At the DFT (r2SCAN) level, trigonal Hf3ZrSn2C2 (P3m1) shows an electrons per atom (filled shells, Hf 5d) of 3.0, an electrons per atom (filled shells, Zr 4d) of 3.0, a band centre from the Fermi level (filled shells, Zr 4d) of -2.85 eV, an electrons per atom (filled shells, Sn 5s) of 1.4, a band centre from the Fermi level (filled shells, Sn 5s) of -7.84 eV and an electrons per atom (filled shells, Sn 5p) of 2.8.
At the r²SCAN+rVV10 shifted to the HSE06 gap level, monoclinic C28H18Br4CuF2N2O2 (C2) shows an onset of direct absorption at 1 per μm of 2.97 eV, a computed onset above band gap of 0.01 eV, an onset of direct absorption at 10 per μm of 3.92 eV, a direct absorption at 589 nm of 0.00 per μm and an efficiency of an ideal solar cell 0.5 μm thick by direct absorption of 1.8 %.
At the DFT (r2SCAN) level, SmBCO (samarium barium copper oxide) shows a states at the Fermi level of 0.21 per eV per atom.
According to r²SCAN+rVV10, triclinic C15H19NO4 (P-1) has an electrons per atom (filled shells, N 2p) of 3.7 and a band centre from the valence band top (filled shells, N 2p) of -6.38 eV.
At the DFT (r2SCAN) level, tetragonal ScFe2Ga2C (P4/mmm) shows a mean spins with what they induce (Fe) of 1.99 μB.
At the DFT (r2SCAN) level, tetragonal Ca2Pt7InP3 (I-4m2) shows an electrons per atom (filled shells, P 3p) of 3.8 and a band centre from the Fermi level (filled shells, P 3p) of -5.01 eV.
At the DFT (r2SCAN) level, Co3IrGa4 (I4/mmm) shows a site moments (Ir) of -0.04 μB.
According to DFT (r2SCAN), hexagonal Sc3RhAl3Si2 (P-62m) has a resistivity times mean free path along worst axis of 29.9 ×10⁻¹⁶ Ω m².
According to DFT (r2SCAN), hexagonal Y3IrPt2Sn3 (P-62m) has a computed band gap with spin-orbit coupling of 0.00 eV.
At the DFT (r2SCAN) level, tetragonal SrMg9Pt2 (I41/amd) shows a computed band gap with spin-orbit coupling of 0.00 eV.
According to r²SCAN+rVV10, orthorhombic Cs2MnSe2 (Ibam) has a log moment slope with log volume of 0.11 and a hydrostatic bulk modulus of 22.2 GPa.
At the r²SCAN+rVV10 level, monoclinic Rb3Al2As3 (P21/m) shows a formation energy of -0.72 eV per atom.
According to DFT (r2SCAN), orthorhombic Ba3Mg2Zn3 (Cmcm) has a resistivity times mean free path along worst axis of 46.3 ×10⁻¹⁶ Ω m² and a spin polarisation of current of 4 %.
At the DFT (r2SCAN) level, tetragonal Hf5Co4Pt (P4/mmm) shows a magnetic moment of 0.00 μB per atom.
At the DFT (r2SCAN) level, trigonal BaTi(AsO4)2 (P-3) shows a bulk over shear modulus of 1.34, a longitudinal sound speed of 4.46 km/s, a transverse sound speed of 2.73 km/s, a mean sound speed of 3.01 km/s, a Debye temperature of 369 K and a minimum lattice thermal conductivity of 0.93 W/(m K).
At the hybrid DFT (HSE06) level, KCoInCl6 (C2) shows a sizes of the largest moments within atomic spheres (Co) of 2.69 μB.